Computed values

According to fully quasi-harmonic phonons in HSE06 (with r²SCAN's k-mesh correction), Sr4GeSi3O8(OH)8 [P2] has a full-QHA orientation-averaged linear expansion coefficient α$_{L}$ at 300 K with the HSE06 hybrid functional of 13.2 ppm/K.